When tetragonal CsKHCl in P4mm (+2.4% uniaxial strain parallel to [001]) is calculated with DFT-PBEsol, the E_strained − E_unstrained is 0.830 meV per atom and the uniaxial stress (tension positive) is 0.370 GPa.
When rhombohedral LiAgTa2O6 in R32 ((0001) biaxial strain, ε = +1.5%) is calculated with PET-OMat-S (machine-learned potential), the E_strained − E_unstrained is 3.642 meV per atom and the ⟨σ_∥⟩ (tension positive) is 3.220 GPa.